wurtzite MgTe, neutral magnesium monovacancy, supercell size: 36 atoms | GGA-PBEsol | average outward breathing displacement of the defect's nearest neighbours: -0.197 Å | maximum host-atom displacement: 0.229 Å